First-principles data

compound  space group  system  method  remark  result
Al3N2As  I-4m2  on the lattice of Al3N2P  HISS  -  lowest optical-branch frequency at the BZ center (negative for an imaginary mode) 149.7 1/cm
SnGaRh6  Cmmm  -  WC  doubtful: it includes the strain energy of another functional's geometry  mixing energy relative to Rh3Sn and Rh3Ga in the I4/mmm structure 14.25 meV per atom
YCa2S3  P-3m1  -  HSE06 hybrid DFT  -  ΔE_f -2.27 eV per atom
L10 NiPt  P4/mmm  -  DFT (PBEsol)  -  lowest optical-branch frequency at the BZ center (negative for an imaginary mode) 185.0 1/cm